Relaxed structures from a DFT study of Fe on In's site at the P core of the 90° Shockley partial in InP (F-43m)

They can include metastable forms and reference structures, such as a clean host or a free molecule. Learned potentials proposed many of the starting structures, and made any amorphous part.

The defect in the dipole's cell (FeIn287P288, net moment 3 μB), relaxed in r2SCAN:
576
Lattice="20.4103 -20.5032 0.021 22.9027 20.5032 -0.0398 0 0 16.707" pbc="T T T"
P 11.417 -10.677 0.023
P 21.139 -7.262 0.002
P 28.305 -7.261 0
In 8.952 -6.38 0.016
In 23.55 -6.397 0
In 30.703 -6.413 0.025
P 30.777 -3.856 0.015
P 37.683 -3.92 0.004
P 8.854 -3.819 0.015
P 23.699 -3.837 -0.005
In 3.962 -2.985 0.004
In 18.932 -2.989 -0.003
In 26.109 -2.955 -0.005
P 19.357 -0.452 -0.009
In 1.11 0.428 -0.002
In 8.181 0.419 0.043
P 36.867 2.939 0.008
P 22.071 2.99 -0.013
In 17.377 3.904 -0.008
In 24.494 3.863 -0.013
P 31.887 6.335 0.044
P 17.438 6.446 0.003
P 24.6 6.42 -0.008
In 34.303 7.237 0
In 19.832 7.285 -0.007
In 27.025 7.26 0
P 12.647 9.798 -0.014
P 19.839 9.835 0.002
P 27.053 9.824 -0.007
In 15.04 10.638 0.031
In 22.236 10.694 -0.011
In 29.475 10.673 0.008
P 29.441 13.24 -0.015
P 22.181 13.252 -0.016
In 17.384 14.037 -0.003
In 24.585 14.103 -0.022
In 19.628 17.497 -0.03
P 3.545 -0.443 0.056
P 15.001 13.183 0.088
In 14.555 0.603 0.184
In 31.891 3.742 0.16
In 33.164 -3.014 0.301
P 33.822 -0.543 1.011
In 12.033 0.604 1.487
P 35.949 -0.612 1.747
P 12.75 -3.727 1.934
In 12.671 -6.312 2.032
P 30.255 -0.49 2.015
In 25.401 0.442 1.99
In 40.841 0.446 2.04
P 11.424 3.047 2.015
In 6.752 3.901 2.033
In 9.063 7.291 2.03
In 23.22 17.511 2.048
P 22.845 20.058 2.043
P 17.623 -17.507 2.089
In 20.03 -16.649 2.094
P 19.913 -14.094 2.092
P 27.083 -14.059 2.068
In 15.019 -13.28 2.099
In 22.317 -13.238 2.09
P 15.035 -10.695 2.094
P 22.288 -10.682 2.087
P 29.448 -10.675 2.077
In 31.857 -9.887 2.087
In 10.214 -9.777 2.116
In 17.46 -9.83 2.095
In 24.687 -9.815 2.087
P 31.841 -7.355 2.092
P 17.518 -7.261 2.099
P 24.728 -7.262 2.085
P 10.231 -7.186 2.102
In 19.946 -6.407 2.092
In 27.129 -6.408 2.084
P 27.244 -3.855 2.073
P 5.221 -3.822 2.105
P 20.101 -3.845 2.096
In 36.485 -3.119 2.098
In 22.53 -2.968 2.079
In 29.632 -2.977 2.097
In 7.643 -2.928 2.139
In 15.275 -2.942 2.06
P 15.881 -0.445 2.118
P 22.95 -0.427 2.056
In 4.777 0.433 2.129
In 18.267 0.436 2.1
P 4.393 2.977 2.071
P 18.503 2.988 2.081
P 25.712 2.991 2.06
In 35.474 3.69 2.088
In 28.176 3.815 2.069
In 20.902 3.857 2.08
In 13.787 3.954 2.053
P 35.505 6.3 2.069
P 21.004 6.413 2.084
P 28.246 6.387 2.08
P 13.84 6.483 2.082
In 30.686 7.22 2.133
In 16.247 7.273 2.093
In 23.408 7.28 2.082
P 16.243 9.816 2.115
P 23.435 9.84 2.081
P 30.707 9.808 2.096
In 18.634 10.669 2.092
In 25.848 10.693 2.081
P 18.582 13.219 2.093
P 25.81 13.257 2.071
In 20.967 14.09 2.075
In 28.227 14.118 2.076
P 20.834 16.645 2.058
In 34.218 -6.518 2.219
P 33.041 2.716 2.234
P 7.238 -0.385 2.252
P 34.146 -3.989 2.402
Fe 32.368 0.416 2.691
P 12.322 -0.43 3.877
In 28.906 0.408 3.99
In 37.053 0.424 3.972
In 11.633 -2.904 4.091
P 26.489 -0.437 4.111
P 39.554 -0.432 4.056
P 14.925 2.982 4.122
P 36.84 2.97 4.142
P 7.882 3.106 4.143
In 39.274 3.832 4.128
In 10.268 3.954 4.116
P 10.257 6.49 4.12
P 24.436 16.648 4.141
In 19.626 17.533 4.131
P 21.228 -17.519 4.181
In 23.624 -16.656 4.182
P 16.275 -14.108 4.18
P 23.507 -14.103 4.179
In 18.692 -13.25 4.179
In 25.899 -13.243 4.172
P 11.42 -10.691 4.194
P 18.678 -10.688 4.177
P 25.857 -10.694 4.174
In 28.253 -9.859 4.169
In 13.831 -9.779 4.172
In 21.091 -9.83 4.176
P 21.144 -7.271 4.174
P 28.255 -7.321 4.173
P 13.861 -7.19 4.152
In 30.666 -6.566 4.186
In 16.312 -6.372 4.182
In 23.551 -6.399 4.17
In 9.028 -6.255 4.193
P 30.649 -4.051 4.158
P 37.692 -3.894 4.194
P 16.431 -3.804 4.19
P 23.696 -3.844 4.165
P 9.062 -3.643 4.197
In 3.936 -2.997 4.183
In 18.902 -2.969 4.177
In 26.106 -2.977 4.154
P 3.544 -0.451 4.175
P 19.351 -0.434 4.225
In 1.132 0.434 4.152
In 14.72 0.416 4.203
In 21.792 0.438 4.17
P 29.364 2.94 4.175
P 22.086 2.989 4.163
In 17.316 3.842 4.163
In 24.51 3.854 4.15
P 31.888 6.304 4.23
P 17.408 6.398 4.18
P 24.616 6.418 4.163
In 34.304 7.218 4.158
In 12.655 7.301 4.169
In 19.806 7.255 4.172
In 27.04 7.273 4.163
P 12.64 9.836 4.174
P 19.827 9.81 4.175
P 27.079 9.845 4.164
In 15.048 10.63 4.21
In 22.223 10.679 4.169
In 29.504 10.719 4.174
P 22.172 13.237 4.163
P 29.508 13.305 4.158
In 17.386 14.056 4.183
In 24.574 14.091 4.157
In 31.881 3.696 4.283
P 15.019 13.166 4.261
In 8.35 0.593 4.371
In 32.917 -3.032 4.456
P 32.245 -0.539 4.972
In 10.866 0.599 5.673
P 30.204 -0.617 5.939
P 36.133 -0.498 6.139
In 40.808 0.432 6.145
In 29.603 -3.103 6.231
In 25.386 0.454 6.225
P 11.432 3.047 6.179
P 25.694 3.001 6.249
In 20.895 3.844 6.248
In 28.142 3.842 6.232
In 13.823 3.873 6.222
P 13.835 6.424 6.239
In 9.066 7.288 6.222
In 23.407 7.267 6.25
P 25.802 13.241 6.243
In 20.966 14.098 6.247
In 28.217 14.096 6.24
P 20.827 16.656 6.222
In 23.215 17.522 6.226
P 22.847 20.073 6.193
P 17.598 -17.517 6.261
In 20.013 -16.662 6.266
P 19.902 -14.104 6.27
P 27.084 -14.062 6.273
In 15.066 -13.231 6.268
In 22.309 -13.248 6.268
P 15.053 -10.661 6.257
P 22.279 -10.69 6.267
P 29.451 -10.673 6.26
In 31.854 -9.864 6.287
In 10.216 -9.782 6.279
In 17.478 -9.818 6.263
In 24.678 -9.824 6.259
P 17.531 -7.256 6.256
P 24.713 -7.271 6.262
P 31.843 -7.328 6.297
P 10.231 -7.19 6.278
In 19.957 -6.404 6.26
In 27.115 -6.436 6.262
In 12.67 -6.313 6.264
P 27.205 -3.885 6.257
P 5.202 -3.85 6.262
P 20.109 -3.847 6.253
P 12.741 -3.723 6.27
In 22.537 -2.974 6.253
In 36.495 -3.043 6.27
In 7.615 -2.941 6.263
In 15.248 -2.922 6.301
P 7.015 -0.442 6.315
P 22.963 -0.436 6.252
In 4.635 0.433 6.29
In 18.127 0.436 6.305
P 4.385 2.986 6.255
P 18.484 2.981 6.255
In 35.629 3.827 6.276
In 6.755 3.894 6.259
P 21 6.404 6.257
P 28.236 6.406 6.259
P 35.555 6.394 6.252
In 30.676 7.235 6.289
In 16.231 7.258 6.269
P 16.239 9.804 6.295
P 23.433 9.828 6.255
P 30.704 9.818 6.264
In 18.633 10.656 6.263
In 25.846 10.678 6.251
P 18.587 13.206 6.262
In 34.227 -6.495 6.357
P 15.659 -0.381 6.418
P 33.218 2.921 6.426
P 34.167 -3.953 6.458
In 33.813 0.419 6.756
P 10.57 -0.447 8.049
In 29.152 0.426 8.167
In 37.352 0.407 8.173
In 25.893 -13.199 8.347
P 25.874 -10.652 8.349
In 28.277 -9.812 8.345
P 13.895 -7.234 8.329
In 16.336 -6.401 8.35
P 37.685 -3.926 8.348
P 16.485 -3.844 8.346
P 23.7 -3.835 8.346
In 18.934 -2.988 8.349
In 26.111 -2.955 8.336
In 11.274 -2.924 8.263
P 19.363 -0.452 8.343
P 39.743 -0.452 8.284
P 26.649 -0.429 8.256
In 21.777 0.441 8.323
P 36.878 2.939 8.35
P 7.933 2.987 8.325
P 22.074 2.99 8.34
P 29.394 2.972 8.309
P 14.994 3.112 8.336
In 10.29 3.907 8.279
In 17.378 3.905 8.346
In 24.497 3.861 8.335
In 39.288 3.851 8.326
P 10.255 6.449 8.302
P 24.602 6.418 8.345
In 34.307 7.24 8.344
In 12.656 7.261 8.327
In 19.833 7.286 8.347
In 27.027 7.258 8.349
P 12.647 9.799 8.338
P 27.054 9.822 8.346
In 22.236 10.695 8.343
P 29.442 13.236 8.336
P 22.18 13.253 8.337
In 17.386 14.032 8.347
In 24.585 14.102 8.331
P 24.452 16.661 8.314
In 19.63 17.496 8.32
P 21.219 -17.522 8.356
In 23.613 -16.656 8.361
P 16.28 -14.092 8.362
P 23.511 -14.098 8.356
In 18.698 -13.239 8.36
P 11.418 -10.676 8.375
P 18.676 -10.676 8.357
In 13.842 -9.808 8.352
In 21.09 -9.822 8.355
P 21.14 -7.261 8.354
P 28.303 -7.26 8.353
In 8.952 -6.38 8.368
In 23.55 -6.395 8.351
In 30.703 -6.422 8.375
P 30.78 -3.861 8.363
P 8.853 -3.82 8.368
In 3.961 -2.985 8.358
P 3.545 -0.443 8.41
In 1.109 0.427 8.351
In 8.179 0.419 8.396
P 31.885 6.35 8.389
P 17.438 6.448 8.357
P 19.839 9.836 8.355
In 15.038 10.644 8.381
In 29.477 10.668 8.355
P 14.996 13.191 8.431
In 14.555 0.602 8.54
In 31.874 3.766 8.457
In 33.184 -3.08 8.635
P 33.923 -0.61 9.236
In 12.036 0.604 9.834
P 35.992 -0.627 10.093
P 12.751 -3.726 10.287
In 25.397 0.445 10.339
P 17.624 -17.507 10.444
In 20.033 -16.649 10.448
P 19.912 -14.095 10.446
P 27.083 -14.059 10.422
In 22.317 -13.239 10.444
P 15.036 -10.69 10.447
P 22.286 -10.683 10.441
P 29.448 -10.675 10.43
In 31.858 -9.89 10.441
In 17.463 -9.828 10.448
In 24.685 -9.818 10.441
P 31.843 -7.356 10.446
P 24.722 -7.264 10.438
In 19.946 -6.406 10.445
In 27.123 -6.416 10.437
In 12.672 -6.31 10.385
P 27.228 -3.86 10.427
P 20.101 -3.844 10.449
In 22.53 -2.968 10.43
In 29.627 -3.033 10.448
In 15.277 -2.94 10.413
P 30.047 -0.493 10.359
P 22.949 -0.427 10.409
In 40.844 0.447 10.396
P 4.392 2.977 10.425
P 11.425 3.046 10.368
P 18.505 2.988 10.434
P 25.711 2.992 10.414
In 35.539 3.713 10.436
In 28.172 3.817 10.424
In 6.752 3.9 10.386
In 20.905 3.856 10.433
In 13.787 3.954 10.404
P 35.507 6.313 10.423
P 21.005 6.413 10.437
P 28.244 6.387 10.434
P 13.84 6.483 10.435
In 9.063 7.29 10.383
In 16.246 7.276 10.445
In 23.41 7.278 10.435
P 23.436 9.838 10.434
P 30.707 9.812 10.448
In 18.634 10.669 10.445
In 25.849 10.692 10.434
P 18.58 13.219 10.447
P 25.81 13.256 10.424
In 20.966 14.089 10.429
In 28.228 14.115 10.428
P 20.832 16.645 10.411
In 23.22 17.51 10.402
P 22.846 20.058 10.399
In 15.027 -13.273 10.452
In 10.216 -9.776 10.469
P 17.519 -7.259 10.452
P 10.232 -7.186 10.455
P 5.221 -3.824 10.458
In 36.506 -3.137 10.453
In 7.643 -2.929 10.493
P 15.887 -0.444 10.471
In 4.776 0.432 10.483
In 18.273 0.435 10.453
In 30.681 7.227 10.483
P 16.24 9.82 10.466
In 34.223 -6.53 10.575
P 7.237 -0.386 10.606
P 33.032 2.88 10.606
P 34.159 -3.997 10.761
In 32.356 0.406 11.005
P 12.321 -0.429 12.226
In 11.634 -2.902 12.444
P 39.554 -0.436 12.413
In 28.836 0.425 12.4
In 37.061 0.423 12.356
P 21.228 -17.52 12.536
In 23.624 -16.657 12.536
P 16.274 -14.108 12.535
P 23.506 -14.104 12.532
In 18.693 -13.25 12.533
In 25.899 -13.246 12.526
P 11.421 -10.687 12.549
P 18.677 -10.689 12.531
P 25.854 -10.696 12.527
In 28.25 -9.865 12.523
In 13.833 -9.776 12.527
In 21.09 -9.832 12.53
P 21.141 -7.272 12.528
P 28.249 -7.326 12.527
P 13.862 -7.188 12.506
In 30.662 -6.584 12.541
In 16.312 -6.371 12.536
In 23.547 -6.402 12.525
In 9.029 -6.255 12.546
P 30.641 -4.064 12.521
P 16.432 -3.803 12.543
P 23.688 -3.846 12.519
P 9.062 -3.644 12.55
In 3.936 -2.998 12.536
In 18.903 -2.969 12.53
In 26.096 -2.984 12.515
P 3.544 -0.451 12.53
P 26.446 -0.438 12.483
In 1.132 0.433 12.509
In 21.796 0.438 12.527
P 29.359 2.946 12.539
P 14.925 2.982 12.475
P 22.087 2.988 12.517
P 36.845 2.968 12.507
P 7.882 3.105 12.496
In 17.316 3.842 12.515
In 39.282 3.833 12.486
In 24.511 3.853 12.508
In 10.268 3.954 12.468
P 17.408 6.398 12.531
P 24.617 6.417 12.517
P 10.257 6.489 12.473
In 34.309 7.225 12.521
In 12.654 7.301 12.522
In 19.806 7.255 12.524
In 27.041 7.271 12.522
P 12.64 9.836 12.528
P 19.826 9.81 12.529
P 27.08 9.843 12.518
In 22.223 10.679 12.522
In 29.504 10.718 12.529
P 22.171 13.237 12.516
P 29.508 13.304 12.511
In 17.388 14.052 12.541
In 24.574 14.091 12.51
P 24.435 16.648 12.495
In 19.629 17.529 12.488
P 37.694 -3.898 12.559
P 19.355 -0.434 12.58
In 14.72 0.416 12.553
P 31.88 6.342 12.597
In 15.049 10.628 12.565
P 15.019 13.164 12.622
In 8.35 0.593 12.724
In 31.857 3.758 12.7
In 32.927 -3.114 12.847
P 32.256 -0.629 13.49
In 10.867 0.599 14.026
P 30.178 -0.626 14.312
P 36.097 -0.5 14.502
In 40.803 0.431 14.507
P 11.431 3.048 14.532
P 22.843 20.072 14.549
P 17.596 -17.518 14.62
In 20.013 -16.663 14.622
P 19.901 -14.105 14.624
P 27.084 -14.063 14.627
In 22.307 -13.25 14.622
In 15.065 -13.231 14.624
P 15.052 -10.661 14.611
P 22.277 -10.692 14.621
P 29.45 -10.674 14.614
In 31.854 -9.866 14.643
In 10.216 -9.78 14.637
In 17.477 -9.818 14.618
In 24.676 -9.827 14.613
P 17.53 -7.256 14.61
P 24.708 -7.275 14.616
P 10.231 -7.189 14.632
In 19.955 -6.405 14.615
In 27.111 -6.443 14.619
In 12.67 -6.312 14.618
P 27.192 -3.892 14.615
P 5.203 -3.85 14.615
P 20.107 -3.848 14.608
P 12.741 -3.723 14.623
In 29.588 -3.119 14.598
In 22.534 -2.975 14.612
In 36.493 -3.041 14.633
In 7.616 -2.942 14.617
P 22.956 -0.437 14.616
In 4.637 0.433 14.644
In 25.375 0.456 14.61
P 4.385 2.986 14.609
P 18.483 2.981 14.607
P 25.693 3.002 14.608
In 20.894 3.843 14.602
In 28.142 3.839 14.612
In 35.626 3.827 14.642
In 6.756 3.894 14.613
In 13.823 3.873 14.574
P 13.835 6.424 14.593
P 21 6.403 14.61
P 28.235 6.404 14.618
P 35.553 6.394 14.611
In 9.066 7.286 14.575
In 16.232 7.256 14.622
In 23.406 7.267 14.604
P 16.24 9.802 14.65
P 23.433 9.828 14.608
P 30.702 9.826 14.625
In 18.633 10.656 14.618
In 25.846 10.679 14.605
P 18.588 13.206 14.62
P 25.802 13.241 14.596
In 20.967 14.097 14.601
In 28.218 14.096 14.593
P 20.828 16.656 14.58
In 23.216 17.522 14.581
P 31.842 -7.33 14.655
In 34.229 -6.506 14.726
In 15.248 -2.922 14.654
P 7.018 -0.442 14.669
In 18.127 0.436 14.658
In 30.67 7.246 14.669
P 15.658 -0.381 14.769
P 33.213 2.923 14.797
P 34.174 -3.966 14.857
In 33.812 0.439 15.251
P 10.573 -0.446 16.405
In 37.328 0.404 16.538
In 11.275 -2.924 16.617
P 39.726 -0.452 16.64
P 26.665 -0.434 16.621
In 29.185 0.405 16.616
In 10.29 3.907 16.632
P 21.22 -17.521 16.71
In 23.614 -16.655 16.715
P 16.278 -14.094 16.716
P 23.511 -14.098 16.71
In 18.696 -13.24 16.715
In 25.893 -13.199 16.701
P 18.675 -10.678 16.711
P 25.874 -10.652 16.703
In 13.841 -9.81 16.707
In 21.089 -9.823 16.709
In 28.277 -9.811 16.699
P 13.894 -7.235 16.683
In 16.335 -6.402 16.704
P 16.483 -3.845 16.7
In 21.77 0.442 16.684
P 7.933 2.987 16.679
P 29.403 2.961 16.671
P 14.991 3.112 16.69
In 39.277 3.848 16.682
P 10.255 6.448 16.656
In 12.656 7.26 16.681
P 24.454 16.661 16.667
